Computed values

Within r²SCAN, trigonal Li5S2Cl [P3m1, no. 156] is found to have a net moment of 0.0 μB/atom.

Within r2SCAN+rVV10, tetragonal CsZn2Sb2 [I4/mmm, no. 139] is found to have an energy of formation of -0.4 eV/atom.

tetragonal LiPd2In [I4/mmm, no. 139] was studied in r²SCAN, where its energy of formation equals -0.6 eV/atom.

Within r2SCAN+rVV10, triclinic BaCdP2O7 (barium cadmium diphosphate) [P-1, no. 2] is found to have a largest Brillouin figure n⁷p²/ρv of 75.0 10⁻⁹ m² s/kg, a change of the mean refractive index with pressure of 4.77 10⁻³ per GPa, a largest stress-optic coefficient of 5.22 per TPa and a largest acousto-optic figure of merit for longitudinal sound of 2.18 10⁻¹⁵ s³/kg.

ZnBe3Te4 [P-43m] was studied in HSE, where its computed band gap equals 2.6 eV.

SnB4O7 [P21212] (gap: G0W0) was studied in the Bethe-Salpeter equation (on r2SCAN's bands), where its binding energy of the lowest singlet exciton by the Bethe-Salpeter equation equals 0.670 eV, its height of the first bright exciton above the lowest singlet equals 193 meV, its separation of the lowest singlet from the first that isn't dark equals 193 meV, its total oscillator strength of the first bright exciton equals 2.37 per nm³, its best-polarised oscillator strength of the first bright exciton equals 7.1 per nm³ and its height of the lowest singlet exciton above the lowest triplet equals 800.8 meV.

orthorhombic Zn2InGe2As5 [C2221, no. 20] was studied in r2SCAN+rVV10 with independent particles and HSE06's gap, where its electronic permittivity by independent particles equals 12.20, its spread of the onset of absorption between polarisations equals 0.04 eV, its limiting solar efficiency of a film 100 nm thick equals 17.9 % and its absorption coefficient at 589 nm equals 15.49 per μm.

trigonal Ta3SeS5 [P31m, no. 157] was studied in r2SCAN+rVV10, where its net moment equals 0.0 μB/atom.

hexagonal Tl2Sb [P-62m, no. 189] was studied in r²SCAN, where its energy of formation equals 0.0 eV/atom.

Within HSE, perovskite potassium magnesium hydride is found to have a computed least direct gap of 5.82 eV, a density of 1.72 g/cm³ and an energy above competing phases of -14 meV/atom.

monoclinic NbO2(ClO2) [Pc, no. 7] was studied in r2SCAN+rVV10 (remark: without LO-TO splitting), where its top optical phonon equals 916 cm-1.

Within vdW-DF-cx, orthorhombic BaHgOTe [Cmc21, no. 36] is found to have a density of 7.15 g/cm³ and an energy above competing phases of 191 meV/atom.

monoclinic NaLuHg2O4 [P2/m, no. 10] was studied in r²SCAN, where its highest vibration at Γ, without the longitudinal shift equals 702 cm⁻¹, its frequency of the strongest Raman line equals 702 cm⁻¹, its scattering efficiency of the strongest Raman line above 50 cm⁻¹ equals 1365.8 10⁻⁹ per cm and steradian, its scattering efficiency of all the Raman lines above 50 cm⁻¹, longitudinal ones aside equals 1937.0 10⁻⁹ per cm and steradian and its share of the strongest Raman line in the area of all above 50 cm⁻¹, longitudinal ones aside equals 71 %.

Within r²SCAN, orthorhombic NdRe2B2 [Fddd, no. 70] (remark: 4f moments left out) is found to have a net moment of 0.0 μB/atom.

Within PBEsol, quasi-harmonic to first order, orthorhombic PrGaSb2 [C2221, no. 20] is found to have a mean linear thermal expansion from 300 to 1000 K by PBEsol of 12.6 10⁻⁶/K, a mean linear thermal expansion at 300 K by PBEsol of 12.3 10⁻⁶/K, a mean Grüneisen parameter at 300 K by PBEsol of 1.54 and a thermal pressure coefficient at 300 K by PBEsol of 2.38 MPa/K.

Within GGA-PBEsol, Tl2As [P-62m] is found to have a net moment of 0.0 μB/atom.